Relaxed structures from a DFT study of CH3 adsorbed on bare monoclinic HfO2(-111)

They can include metastable forms and reference structures, such as a clean host or a free molecule. Learned potentials proposed many of the starting structures, and made any amorphous part.

A slab (CH3Hf36O72, net moment 1 μB), relaxed in r2SCAN+rVV10 with the first 36 atoms held:
112
Lattice="11.8704 0 0 -4.9449 11.0328 0 0 0 26" pbc="T T F"
O 7.925 3.174 5
O 2.319 6.852 5
O -3.286 10.529 5
O 10.59 0.415 5.448
O 4.985 4.093 5.448
O -0.62 7.771 5.448
O 4.385 0.5 5.553
O -1.22 4.177 5.553
O 5.045 7.855 5.553
O 8.164 0.628 5.949
Hf 9.442 2.306 5.904
O 2.559 4.306 5.949
Hf 3.837 5.984 5.904
O -3.046 7.983 5.949
Hf -1.768 9.662 5.904
O 1.771 1.988 6.135
O 8.036 5.665 6.135
O 2.431 9.343 6.135
Hf 3.791 2.556 6.16
Hf -1.815 6.234 6.16
Hf 4.451 9.911 6.16
Hf 6.25 0.095 6.445
Hf 0.579 0.316 6.425
Hf 0.645 3.773 6.445
Hf 6.844 3.994 6.425
Hf 6.91 7.45 6.445
Hf 1.239 7.671 6.425
O 5.826 2.099 6.943
O 0.221 5.776 6.943
O 6.486 9.454 6.943
O -0.571 2.208 7.154
O 5.695 5.886 7.154
O 0.089 9.564 7.154
O 8.513 3.061 7.492
O 2.908 6.738 7.492
O -2.697 10.416 7.492
O 3.741 2.897 8.129
O -1.875 6.551 8.133
O 4.394 10.245 8.13
O 6.637 0.183 8.498
O 1.027 3.858 8.504
O 7.297 7.537 8.496
O 0.23 0.267 8.733
O 6.49 3.939 8.734
O 0.884 7.616 8.727
Hf 5.486 2.024 9.035
Hf -0.119 5.7 9.034
Hf 6.144 9.383 9.031
O 4.218 0.427 9.192
O 4.875 7.787 9.2
Hf -0.294 2.241 9.316
O -1.384 4.102 9.255
Hf 5.981 5.919 9.273
Hf 0.375 9.592 9.273
Hf 8.534 3.532 9.504
Hf 2.933 7.216 9.5
Hf -2.668 10.882 9.474
O 9.629 1.675 9.566
O 4.042 5.35 9.575
O -1.573 9.026 9.562
Hf 8.368 0.081 9.741
Hf 2.77 3.766 9.733
Hf -2.842 7.432 9.741
O 1.795 1.834 10.027
O 8.026 5.511 10.046
O 2.417 9.186 10.037
O 7.22 1.926 10.29
O 1.615 5.599 10.279
O -3.991 9.283 10.275
O 4.507 2.876 10.643
O -1.075 6.591 10.636
O 5.182 10.258 10.637
O -0.251 2.591 11.344
O 5.999 6.4 11.281
O 0.385 10.066 11.283
O 3.221 7.244 11.623
O -2.403 10.937 11.605
O 8.808 3.573 11.661
O 2.415 3.671 11.821
O -3.185 7.371 11.816
O 3.051 11.014 11.81
Hf 1.451 1.705 12.227
Hf 7.647 5.466 12.347
Hf 2 5.673 12.335
Hf 2.076 9.135 12.34
Hf -3.61 9.355 12.332
Hf 7.609 1.985 12.351
Hf 4.456 3.223 12.612
O 6.459 3.791 12.598
Hf -1.134 6.934 12.6
O 0.882 7.471 12.62
Hf 5.12 10.584 12.607
O 0.249 0.105 12.744
O 6.357 8.813 12.808
O 5.691 1.473 12.86
Hf -1.289 3.601 12.875
O 0.099 5.16 12.891
Hf 5.067 7.159 12.868
Hf -0.517 10.823 12.88
O 9.493 1.512 13.143
O 3.857 5.266 13.225
O -1.741 8.968 13.219
O 3.254 1.672 13.32
O -2.35 5.426 13.284
O 3.928 9.044 13.326
O 0.437 2.62 13.822
O 6.572 6.276 13.778
O 0.991 9.952 13.775
C 0.505 2.179 15.168
H -0.105 1.279 15.307
H 1.543 1.951 15.432
H 0.126 2.959 15.833

A slab (CH3Hf36O72, net moment 1 μB), relaxed in r2SCAN+rVV10 with the first 36 atoms held:
112
Lattice="11.8704 0 0 -4.9449 11.0328 0 0 0 26" pbc="T T F"
O 7.925 3.174 5
O 2.319 6.852 5
O -3.286 10.529 5
O 10.59 0.415 5.448
O 4.985 4.093 5.448
O -0.62 7.771 5.448
O 4.385 0.5 5.553
O -1.22 4.177 5.553
O 5.045 7.855 5.553
O 8.164 0.628 5.949
Hf 9.442 2.306 5.904
O 2.559 4.306 5.949
Hf 3.837 5.984 5.904
O -3.046 7.983 5.949
Hf -1.768 9.662 5.904
O 1.771 1.988 6.135
O 8.036 5.665 6.135
O 2.431 9.343 6.135
Hf 3.791 2.556 6.16
Hf -1.815 6.234 6.16
Hf 4.451 9.911 6.16
Hf 6.25 0.095 6.445
Hf 0.579 0.316 6.425
Hf 0.645 3.773 6.445
Hf 6.844 3.994 6.425
Hf 6.91 7.45 6.445
Hf 1.239 7.671 6.425
O 5.826 2.099 6.943
O 0.221 5.776 6.943
O 6.486 9.454 6.943
O -0.571 2.208 7.154
O 5.695 5.886 7.154
O 0.089 9.564 7.154
O 8.513 3.061 7.492
O 2.908 6.738 7.492
O -2.697 10.416 7.492
O 3.742 2.897 8.128
O -1.875 6.551 8.133
O 4.394 10.245 8.13
O 6.637 0.183 8.498
O 1.027 3.858 8.504
O 7.297 7.537 8.496
O 0.23 0.267 8.733
O 6.491 3.94 8.734
O 0.884 7.616 8.726
Hf 5.486 2.024 9.035
Hf -0.119 5.7 9.034
Hf 6.144 9.384 9.031
O 4.218 0.427 9.192
O 4.875 7.787 9.2
Hf -0.294 2.242 9.316
O -1.384 4.103 9.255
Hf 5.982 5.919 9.273
Hf 0.375 9.592 9.273
Hf 8.534 3.532 9.504
Hf 2.933 7.217 9.499
Hf -2.668 10.882 9.474
O 9.629 1.675 9.566
O 4.042 5.35 9.575
O -1.572 9.027 9.562
Hf 8.368 0.081 9.741
Hf 2.771 3.767 9.733
Hf -2.842 7.432 9.741
O 1.795 1.834 10.027
O 8.026 5.512 10.046
O 2.417 9.187 10.037
O 7.22 1.927 10.289
O 1.615 5.6 10.279
O -3.991 9.283 10.275
O 4.508 2.876 10.643
O -1.075 6.591 10.636
O 5.183 10.258 10.637
O -0.251 2.59 11.344
O 5.999 6.401 11.28
O 0.385 10.067 11.283
O 3.221 7.244 11.623
O -2.403 10.937 11.605
O 8.808 3.573 11.661
O 2.415 3.671 11.82
O -3.184 7.371 11.816
O 3.052 11.015 11.81
Hf 1.452 1.706 12.226
Hf 7.647 5.467 12.347
Hf 2 5.673 12.334
Hf 2.077 9.135 12.34
Hf -3.609 9.356 12.332
Hf 7.61 1.985 12.351
Hf 4.457 3.224 12.611
O 6.46 3.791 12.598
Hf -1.134 6.934 12.6
O 0.883 7.472 12.619
Hf 5.121 10.585 12.608
O 0.249 0.106 12.745
O 6.357 8.813 12.808
O 5.692 1.474 12.86
Hf -1.288 3.602 12.875
O 0.099 5.161 12.891
Hf 5.067 7.16 12.868
Hf -0.517 10.824 12.88
O 9.493 1.512 13.145
O 3.857 5.267 13.225
O -1.74 8.969 13.22
O 3.255 1.673 13.319
O -2.349 5.426 13.284
O 3.929 9.044 13.326
O 0.441 2.624 13.821
O 6.573 6.277 13.778
O 0.992 9.952 13.775
C 0.525 2.203 15.172
H -0.072 1.298 15.327
H 1.567 1.993 15.432
H 0.14 2.987 15.828

A slab (CH3Hf36O72, net moment 1 μB), relaxed in r2SCAN+rVV10 with the first 36 atoms held:
112
Lattice="11.8704 0 0 -4.9449 11.0328 0 0 0 26" pbc="T T F"
O 7.925 3.174 5
O 2.319 6.852 5
O -3.286 10.529 5
O 10.59 0.415 5.448
O 4.985 4.093 5.448
O -0.62 7.771 5.448
O 4.385 0.5 5.553
O -1.22 4.177 5.553
O 5.045 7.855 5.553
O 8.164 0.628 5.949
Hf 9.442 2.306 5.904
O 2.559 4.306 5.949
Hf 3.837 5.984 5.904
O -3.046 7.983 5.949
Hf -1.768 9.662 5.904
O 1.771 1.988 6.135
O 8.036 5.665 6.135
O 2.431 9.343 6.135
Hf 3.791 2.556 6.16
Hf -1.815 6.234 6.16
Hf 4.451 9.911 6.16
Hf 6.25 0.095 6.445
Hf 0.579 0.316 6.425
Hf 0.645 3.773 6.445
Hf 6.844 3.994 6.425
Hf 6.91 7.45 6.445
Hf 1.239 7.671 6.425
O 5.826 2.099 6.943
O 0.221 5.776 6.943
O 6.486 9.454 6.943
O -0.571 2.208 7.154
O 5.695 5.886 7.154
O 0.089 9.564 7.154
O 8.513 3.061 7.492
O 2.908 6.738 7.492
O -2.697 10.416 7.492
O 3.741 2.897 8.128
O -1.875 6.551 8.133
O 4.394 10.245 8.13
O 6.637 0.183 8.498
O 1.027 3.858 8.504
O 7.297 7.537 8.496
O 0.23 0.267 8.733
O 6.491 3.94 8.734
O 0.884 7.616 8.727
Hf 5.486 2.024 9.035
Hf -0.119 5.7 9.034
Hf 6.144 9.383 9.031
O 4.218 0.427 9.192
O 4.875 7.787 9.2
Hf -0.294 2.241 9.316
O -1.384 4.102 9.255
Hf 5.981 5.919 9.273
Hf 0.375 9.592 9.273
Hf 8.534 3.532 9.504
Hf 2.933 7.216 9.499
Hf -2.668 10.882 9.474
O 9.629 1.675 9.566
O 4.042 5.35 9.575
O -1.572 9.026 9.562
Hf 8.368 0.081 9.741
Hf 2.771 3.767 9.733
Hf -2.842 7.432 9.741
O 1.795 1.834 10.027
O 8.026 5.512 10.046
O 2.417 9.187 10.037
O 7.22 1.927 10.29
O 1.615 5.6 10.279
O -3.991 9.283 10.275
O 4.507 2.876 10.643
O -1.075 6.591 10.636
O 5.182 10.258 10.637
O -0.251 2.59 11.344
O 5.999 6.401 11.28
O 0.385 10.066 11.283
O 3.221 7.244 11.623
O -2.403 10.937 11.605
O 8.807 3.573 11.661
O 2.415 3.671 11.82
O -3.184 7.371 11.816
O 3.051 11.015 11.811
Hf 1.451 1.706 12.226
Hf 7.647 5.466 12.347
Hf 2 5.673 12.335
Hf 2.076 9.135 12.34
Hf -3.61 9.356 12.332
Hf 7.609 1.985 12.351
Hf 4.456 3.224 12.611
O 6.459 3.791 12.598
Hf -1.134 6.934 12.6
O 0.883 7.471 12.62
Hf 5.121 10.584 12.607
O 0.249 0.106 12.745
O 6.357 8.813 12.808
O 5.691 1.473 12.86
Hf -1.289 3.601 12.876
O 0.098 5.161 12.891
Hf 5.067 7.16 12.868
Hf -0.517 10.824 12.88
O 9.494 1.513 13.142
O 3.857 5.266 13.224
O -1.741 8.969 13.22
O 3.254 1.672 13.32
O -2.35 5.426 13.284
O 3.928 9.044 13.326
O 0.44 2.623 13.821
O 6.572 6.277 13.778
O 0.992 9.952 13.775
C 0.516 2.19 15.169
H -0.119 1.312 15.325
H 1.551 1.933 15.419
H 0.173 2.987 15.834

A slab (CH3Hf36O72, net moment 1 μB), relaxed in r2SCAN+rVV10 with the first 36 atoms held:
112
Lattice="11.8704 0 0 -4.9449 11.0328 0 0 0 26" pbc="T T F"
O 7.925 3.174 5
O 2.319 6.852 5
O -3.286 10.529 5
O 10.59 0.415 5.448
O 4.985 4.093 5.448
O -0.62 7.771 5.448
O 4.385 0.5 5.553
O -1.22 4.177 5.553
O 5.045 7.855 5.553
O 8.164 0.628 5.949
Hf 9.442 2.306 5.904
O 2.559 4.306 5.949
Hf 3.837 5.984 5.904
O -3.046 7.983 5.949
Hf -1.768 9.662 5.904
O 1.771 1.988 6.135
O 8.036 5.665 6.135
O 2.431 9.343 6.135
Hf 3.791 2.556 6.16
Hf -1.815 6.234 6.16
Hf 4.451 9.911 6.16
Hf 6.25 0.095 6.445
Hf 0.579 0.316 6.425
Hf 0.645 3.773 6.445
Hf 6.844 3.994 6.425
Hf 6.91 7.45 6.445
Hf 1.239 7.671 6.425
O 5.826 2.099 6.943
O 0.221 5.776 6.943
O 6.486 9.454 6.943
O -0.571 2.208 7.154
O 5.695 5.886 7.154
O 0.089 9.564 7.154
O 8.513 3.061 7.492
O 2.908 6.738 7.492
O -2.697 10.416 7.492
O 3.741 2.897 8.129
O -1.875 6.551 8.133
O 4.394 10.245 8.13
O 6.637 0.183 8.498
O 1.027 3.858 8.504
O 7.297 7.537 8.496
O 0.23 0.267 8.733
O 6.491 3.94 8.734
O 0.884 7.616 8.727
Hf 5.486 2.024 9.035
Hf -0.119 5.7 9.034
Hf 6.144 9.383 9.031
O 4.218 0.427 9.192
O 4.875 7.787 9.2
Hf -0.294 2.241 9.316
O -1.384 4.102 9.255
Hf 5.981 5.919 9.273
Hf 0.375 9.592 9.273
Hf 8.534 3.532 9.504
Hf 2.933 7.216 9.499
Hf -2.668 10.882 9.474
O 9.629 1.675 9.566
O 4.042 5.35 9.575
O -1.572 9.026 9.562
Hf 8.368 0.081 9.741
Hf 2.771 3.766 9.733
Hf -2.842 7.432 9.741
O 1.795 1.834 10.027
O 8.026 5.512 10.046
O 2.417 9.186 10.037
O 7.22 1.926 10.289
O 1.615 5.6 10.279
O -3.991 9.283 10.275
O 4.508 2.876 10.643
O -1.075 6.591 10.636
O 5.182 10.258 10.637
O -0.251 2.59 11.344
O 5.999 6.399 11.281
O 0.385 10.066 11.283
O 3.221 7.244 11.623
O -2.403 10.937 11.605
O 8.807 3.573 11.661
O 2.415 3.671 11.82
O -3.185 7.371 11.816
O 3.051 11.015 11.81
Hf 1.451 1.705 12.227
Hf 7.647 5.466 12.347
Hf 2 5.673 12.335
Hf 2.076 9.135 12.34
Hf -3.61 9.355 12.332
Hf 7.609 1.985 12.35
Hf 4.456 3.223 12.612
O 6.459 3.791 12.6
Hf -1.135 6.934 12.6
O 0.882 7.471 12.619
Hf 5.12 10.585 12.608
O 0.249 0.105 12.746
O 6.357 8.813 12.807
O 5.691 1.473 12.86
Hf -1.289 3.602 12.875
O 0.099 5.161 12.892
Hf 5.067 7.16 12.868
Hf -0.517 10.823 12.88
O 9.492 1.512 13.145
O 3.856 5.266 13.225
O -1.741 8.968 13.219
O 3.254 1.672 13.32
O -2.35 5.426 13.285
O 3.928 9.044 13.326
O 0.439 2.623 13.821
O 6.573 6.277 13.778
O 0.992 9.952 13.775
C 0.516 2.193 15.17
H -0.101 1.301 15.323
H 1.554 1.96 15.427
H 0.15 2.983 15.831

A slab (CH3Hf36O72, net moment 1 μB), relaxed in r2SCAN+rVV10 with the first 36 atoms held:
112
Lattice="11.8704 0 0 -4.9449 11.0328 0 0 0 26" pbc="T T F"
O 7.925 3.174 5
O 2.319 6.852 5
O -3.286 10.529 5
O 10.59 0.415 5.448
O 4.985 4.093 5.448
O -0.62 7.771 5.448
O 4.385 0.5 5.553
O -1.22 4.177 5.553
O 5.045 7.855 5.553
O 8.164 0.628 5.949
Hf 9.442 2.306 5.904
O 2.559 4.306 5.949
Hf 3.837 5.984 5.904
O -3.046 7.983 5.949
Hf -1.768 9.662 5.904
O 1.771 1.988 6.135
O 8.036 5.665 6.135
O 2.431 9.343 6.135
Hf 3.791 2.556 6.16
Hf -1.815 6.234 6.16
Hf 4.451 9.911 6.16
Hf 6.25 0.095 6.445
Hf 0.579 0.316 6.425
Hf 0.645 3.773 6.445
Hf 6.844 3.994 6.425
Hf 6.91 7.45 6.445
Hf 1.239 7.671 6.425
O 5.826 2.099 6.943
O 0.221 5.776 6.943
O 6.486 9.454 6.943
O -0.571 2.208 7.154
O 5.695 5.886 7.154
O 0.089 9.564 7.154
O 8.513 3.061 7.492
O 2.908 6.738 7.492
O -2.697 10.416 7.492
O 3.739 2.895 8.13
O -1.869 6.573 8.133
O 4.397 10.246 8.131
O 6.637 0.181 8.496
O 1.03 3.86 8.497
O 7.3 7.536 8.498
O 0.224 0.261 8.734
O 6.492 3.941 8.734
O 0.885 7.619 8.733
Hf 5.487 2.023 9.032
Hf -0.125 5.705 9.04
Hf 6.148 9.377 9.032
O 4.213 0.432 9.191
O -1.392 4.107 9.197
O 4.875 7.786 9.194
Hf -0.287 2.24 9.271
Hf 5.981 5.919 9.274
Hf 0.372 9.595 9.273
Hf 8.538 3.538 9.5
Hf 2.935 7.217 9.498
Hf -2.671 10.896 9.498
O 9.642 1.669 9.575
O 4.041 5.348 9.578
O -1.566 9.028 9.583
Hf 8.372 0.077 9.74
Hf 2.766 3.755 9.737
Hf -2.83 7.428 9.755
O 1.761 1.841 10.035
O 8.026 5.516 10.049
O 2.42 9.194 10.043
O 7.219 1.916 10.278
O 1.62 5.596 10.272
O -3.989 9.271 10.28
O 4.514 2.88 10.645
O 5.174 10.237 10.646
O -1.092 6.557 10.656
O -0.262 2.716 11.28
O 6.006 6.403 11.283
O 0.403 10.093 11.278
O 8.821 3.564 11.616
O 3.225 7.25 11.617
O -2.393 10.939 11.614
O 8.031 0.003 11.832
O 2.426 3.68 11.827
O -3.173 7.36 11.852
Hf 1.407 1.788 12.345
Hf 7.606 2.005 12.329
Hf 7.673 5.461 12.347
Hf 2.001 5.684 12.319
Hf 2.067 9.14 12.339
Hf -3.608 9.37 12.326
O 0.212 0.118 12.637
Hf 4.461 3.225 12.614
O 6.479 3.793 12.631
O 0.878 7.47 12.595
Hf 5.118 10.578 12.615
Hf -1.146 6.9 12.661
O 5.696 1.476 12.848
O 0.092 5.147 12.828
O 6.351 8.833 12.84
Hf -1.193 3.471 12.866
Hf 5.075 7.152 12.87
Hf -0.537 10.834 12.864
O 9.469 1.602 13.226
O 3.863 5.28 13.224
O -1.752 8.994 13.222
O 3.266 1.688 13.327
O -2.345 5.338 13.328
O 3.921 9.041 13.329
O 0.326 2.605 13.775
O 6.591 6.28 13.776
O 0.969 9.937 13.776
H -0.023 8.033 15.162
C -0.609 7.139 15.345
H -0.116 6.187 15.489
H -1.642 7.233 15.652
